DFT-r2SCAN gives tetragonal Ba$_{4}$Li$_{3}$H$_{10}$ (I4/mmm) a LSPR quality factor −ε′/ε″ (λ = 1064 nm) of 0.00, a reflectance at 1064 nm of 20 % and a polarization-dependent reflectance difference (1064 nm) of 10 points.